{"formula": "GeSiO4", "sg": "Cmmm", "xc": "PBEsol+U", "electron effective mass m* [m_e]": 0.33}
{"formula": "defect chalcopyrite ZnGa2S4", "sg": "I-4", "case": "-1% biaxial strain in the (001) plane", "xc": "AM05", "electron effective mass m* [m_e]": 0.23}
{"formula": "ordered Si0.75Ge0.25O2", "sg": "R-3", "case": "biaxial ε_∥ = +3%, (0001) plane", "xc": "rev-vdW-DF2", "electron effective mass m* [m_e]": 0.35}
{"formula": "BiCuCs2F6", "sg": "Fm-3m", "xc": "PBEsol", "electron effective mass m* [m_e]": 0.80}
{"formula": "Na2CO3", "sg": "C2/m", "xc": "PBEsol", "electron effective mass m* [m_e]": 0.61}
{"formula": "BaMoS4", "sg": "I41/a", "case": "-3% uniaxial strain along [001]", "xc": "PBEsol", "remark": "doubtful: the result may have an error that comes from the set-up or the analysis", "electron effective mass m* [m_e]": 1.15}
{"formula": "BiSrS2F", "case": "atomically thin sheet", "xc": "PBEsol", "electron effective mass m* [m_e]": 0.10}
{"formula": "ordered Zr0.5Ti0.5O2", "sg": "P-4m2", "case": "at 10 gigapascals", "xc": "TPSS", "remark": "doubtful", "electron effective mass m* [m_e]": 1.00}